DFT results

With HSE06, we obtain for the (110) AgCu<sub>2</sub>Zn<sub>3</sub> surface (P4/mmm, #123) (d<sub>slab</sub> = 6.0 Å) (remark: doubtful: it includes the strain energy of another functional's geometry) a surface energy per unit area of 1.1 J/m^2.
With HSE06, we obtain for Zr2InN (P63/mmc) an average DOS within approximately ±0.4 eV of the Fermi level of 0.327 states/eV per atom.
With PET-OMat-S (machine-learned potential), we obtain for a neutral vanadium antisite on the Al site in V<sub>4</sub>MoAl (P4/mmm, #123) (pure-element reservoirs, 24-atom supercell) a formation enthalpy of 0.3 eV.
With HSE06, we obtain for the (010) surface of InAlS2 (Ima2) (9.0 Å film) a mean nearest-neighbour distance of 2.325 Å, a slab thickness between the outermost nuclei of 7.450 Å and a shortest interatomic distance of 2.166 Å.
With r2SCAN, we obtain for the (100) beta-TiCu<sub>4</sub> surface (d<sub>slab</sub> = 6.7 Å) an average DOS within approximately ±0.4 eV of the Fermi level of 0.616 states/eV per atom.
Calculations on MgZn<sub>3</sub>Se<sub>2</sub>Te<sub>2</sub> (Cm, #8) with PBEsol yield a Hill-averaged shear modulus G<sub>H</sub> of 20.83 GPa, a VRH-averaged elastic modulus E of 54.95 GPa and a Voigt-Reuss-Hill Poisson ratio ν<sub>VRH</sub> of 0.319.
Calculations on the (11-20) surface of BaV2CoO8 (P-3) (7.7 Å film) with r2SCAN+rVV10 yield an electron affinity χ of 6.3 eV.
With OFR2, we obtain for Hf at the Zr position (HfZr) (4-fold site) in Zr<sub>3</sub>Ge<sub>2</sub> (P4/mbm, #127) (site fraction 1/18) (remark: doubtful: it includes the strain energy of another functional's geometry) a substitutional energy of 0.2 eV.
Calculations on the (010) surface of MnFe3Co2 (Cmmm) (6.0 Å film) with LDA yield a magnetic moment of 1.9 μB per atom.
Calculations on SrCa<sub>3</sub>Ag<sub>8</sub> (C2, #5) with r2SCAN yield a calculated density of 6.252 g/cm3, a mean nearest-neighbour distance of 2.906 Å, a lattice parameter a of 8.773 Å, a lattice parameter b of 8.179 Å, a lattice parameter c of 8.736 Å and a lattice parameter β (conventional cell) of 114.9 °.
Calculations on a free-standing 2D crystal of WSTe (Pmma, #51) (number of layers: 1) with LDA yield an electron affinity χ of 3.7 eV.
With r2SCAN, we obtain for the (110) VMnCoSi surface (F-43m, #216) (d<sub>slab</sub> = 7.9 Å) (remark: doubtful) an E<sub>vac</sub> − E<sub>F</sub> of 4.7 eV.
With PBEsol, we obtain for the (10-11) Fe<sub>3</sub>Ga<sub>2</sub> surface (R-3m, #166) (d<sub>slab</sub> = 13.5 Å) an E<sub>vac</sub> − E<sub>F</sub> of 4.3 eV.
Calculations on a neutral Se vacancy (4-fold site) in Cs2Li2ThSe4 (C2/m) (27-atom cell) with PBEsol (remark: doubtful) yield a M<sub>tot</sub> per cell of 0.333 Bohr magnetons and a highest spin moment of any atom of 0.029 Bohr magnetons.
With optPBE-vdW, we obtain for the (100) Co<sub>2</sub>Ag<sub>2</sub>Cu<sub>3</sub> surface (C2/m, #12) (d<sub>slab</sub> = 8.5 Å) (remark: doubtful: it includes the strain energy of another functional's geometry) a surface energy per unit area of 1.9 J/m^2.
With r2SCAN+rVV10, we obtain for tungsten trioxide (P2<sub>1</sub>/m, #11) (remark: doubtful) a m<sub>e</sub>* of 0.32 mₑ. When WO3 (P21/c) is measured, the electron mass is 0.9 m_e (298 K, approximate value).
Calculations on the (001) surface of Hf5Ru6Sn (Immm) (13.6 Å film) with r2SCAN+SOC (remark: doubtful: it includes the strain energy of another functional's geometry) yield a surface energy per unit area of 2.8 J/m^2.
With PBEsol, we obtain for AlB<sub>2</sub>AsPSb (Cm, #8) a ΔE<sub>f</sub> of 0.1 eV atom⁻¹.
Calculations on the (11-20) Co<sub>5</sub>Cu surface (P-6m2, #187) (d<sub>slab</sub> = 3.7 Å) with PBEsol yield an average DOS within approximately ±0.2 eV of the Fermi level of 1.188 states/eV per atom and a highest spin moment of any atom of 1.901 Bohr magnetons.
With SevenNet-l3i5 (machine-learned potential), we obtain for La2RhPtP2 (P-6m2) a mean atomic volume of 21 A^3/atom.
With LDA, we obtain for the (110) MoNi<sub>2</sub>Zn surface (P4/mmm, #123) (d<sub>slab</sub> = 11.1 Å) an E<sub>vac</sub> − E<sub>F</sub> of 4.7 eV.
With r2SCAN+D3(BJ), we obtain for a free-standing 2D crystal of ZrSnSSe<sub>3</sub> (Pm, #6) (number of layers: 1) a directionally averaged hole effective mass (harmonic mean) of 0.298 mₑ.
With PET-OMat-S (machine-learned potential), we obtain for La<sub>6</sub>RhSn<sub>2</sub> (P-62m, #189) (remark: doubtful: it relaxed to a cell whose proportions differ from the given one's by over 8%) a mean atomic volume of 31 A^3/atom.
Calculations on the (001) MgHf<sub>2</sub>O<sub>5</sub> surface (Cmcm, #63) (d<sub>slab</sub> = 10.4 Å) with LAK yield an electron affinity χ of 1.8 eV.
With PBEsol, we obtain for Sc<sub>3</sub>AlO<sub>6</sub> (Cmc2<sub>1</sub>, #36) a B<sub>0</sub> of 173 GPa.
Calculations on MgYPd (P-62m, #189) with PBEsol yield a ΔE<sub>f</sub> of -0.7 eV atom⁻¹.
Calculations on Tl at the Pb position (TlPb) in orthorhombic lead chloride (site fraction 1/8) with r2SCAN+rVV10 yield a calculated largest energy gap near the Fermi level of 3.101 eV and a calculated energy of the lowest unoccupied state relative to the highest occupied state of 0.277 eV. When undoped PbCl2 (orthorhombic, Pnma) is measured, the band gap is 4.88 eV (298 K).
With LDA, we obtain for the (11-20) SrCaF<sub>2</sub> surface (R-3m, #166) (d<sub>slab</sub> = 12.3 Å) an average DOS within approximately ±0.2 eV of the Fermi level of 0.282 states/eV per atom.
Calculations on Ti<sub>2</sub>CoIr<sub>3</sub> (R-3m, #166) with r2SCAN-L (remark: doubtful: it includes the strain energy of another functional's geometry) yield a ΔE<sub>f</sub> of -0.4 eV atom⁻¹.
Calculations on Mn<sub>2</sub>Ni<sub>3</sub>Ge (R-3m, #166) with LDA yield an average DOS within approximately ±0.4 eV of the Fermi level of 0.648 states/eV per atom, a spin polarization near E<sub>F</sub> of -23.83 % and a highest spin moment of any atom of 3.908 Bohr magnetons.
With BEEF-vdW, we obtain for the (110) surface of SrMg2Au (Cmcm) (8.2 Å film) an E<sub>vac</sub> − E<sub>F</sub> of 3.6 eV.
With r2SCAN, we obtain for Ca at the Y position (CaY) in YScB<sub>4</sub> (P6/mmm, #191) (site fraction 1/9) a lattice parameter a of 3.213 Å, a lattice parameter c of 7.422 Å, an average distance from the dopant site to its 12 nearest neighbors of 2.724 Å and a volume change per atom of -0.030 %.